r²SCAN+rVV10 predicts that a surface Ir atom (bonded to 9 Ir, and to 2 C of the adsorbate; 0.2 Å above the adsorbate-free surface's top heavy atom; one of 2 alike) beside intact adsorbed pyrrole on clean Ir(111) (coverage 0.98 per nm²) has a shortest bond length Ir-Ir of 2.70 Å, a longest bond length Ir-Ir of 2.86 Å, a shortest bond length Ir-C (to the adsorbate) of 2.11 Å and a longest bond length Ir-C (to the adsorbate) of 2.17 Å.